Crystal & Symmetry & Case & Functional & Remark & Result \\
\hline
orthorhombic Ti3VO8 & C222 & ε_biax = -2.25% in the (100) plane & DFT (r2SCAN) & doubtful: the cells may be in different spin or electronic states, so their differences needn't come from the stated change & mean density of states in a window of roughly ±0.4 eV centred on EF 0.229 states/eV per atom; near-EF spin polarization 98.49 %; maximum site-projected spin moment 0.945 μ_B; strain energy Es 14.97 meV atom⁻¹ \\
cubic Mo3Al2C & P4132 & +1.6% strain applied along the [111] axis & DFT (PBEsol) & - & mean density of states in a window of roughly ±0.4 eV centred on EF 0.669 states/eV per atom; strain energy Es 3.155 meV atom⁻¹; uniaxial stress σ (positive in tension) 5.021 GPa \\
orthorhombic InSbTe3 & Cmm2 & - & HSE06+D3(BJ) & - & mean density of states in a window of roughly ±0.4 eV centred on EF 0.261 states/eV per atom \\
hexagonal HfNb6P4 & P-6m2 & - & vdW-DF3-opt1 & - & mean density of states in a window of roughly ±0.4 eV centred on EF 0.727 states/eV per atom \\
monoclinic ordered In0.5Ga0.5Al2NAs2 & C2/m & - & hybrid DFT (HSE06) & - & mean density of states in a window of roughly ±0.4 eV centred on EF 0.189 states/eV per atom \\
monoclinic HfZrVTe6 & Cm & without spin polarization & DFT (r2SCAN) & - & mean density of states in a window of roughly ±0.4 eV centred on EF 0.664 states/eV per atom \\
cubic TiTa2Mo & Fm-3m & - & rMS-RPBEl & - & mean density of states in a window of roughly ±0.4 eV centred on EF 1.368 states/eV per atom \\
triclinic Sc2HfZr2Co2 & P1 & uniaxial [100] strain of +2%, laterally clamped & DFT (PBEsol) & doubtful: the average over energy may be far from the value at the Fermi level itself, and can even change the other way & mean density of states in a window of roughly ±0.4 eV centred on EF 1.148 states/eV per atom \\